Calculated properties

When SnZrSe₂Te₂ (C2/m, No. 12) is calculated with optB88-vdW, the V/N is 30.4 Å³ per atom. When double perovskite strontium aluminum tantalate (uniaxially strained by -2.4% along [001]) is calculated with ωB97X, the V/N is 11.9 Å³ per atom. When Cd₂MgSe₃ (P3̄m1, No. 164) is calculated with PBEsol, the V/N is 21.7 Å³ per atom. When AgW₅ (Cmmm, No. 65) (-1% biaxial strain parallel to (001)) is calculated with MACE-MPA-0 (machine-learned potential), the V/N is 16.1 Å³ per atom.